Computed values

Crystal	Symmetry	Case	Theory	Result
MoSn2O6	P42/mnm	(001) surface, 4.9 Å film	DFT (r2SCAN)	surface energy 1.60 J/m2
PbSr$_{4}$O$_{5}$	I4	-	DD-r2SCANH	computed widest gap near the Fermi level 4.610 eV; computed gap between filled and empty levels 4.610 eV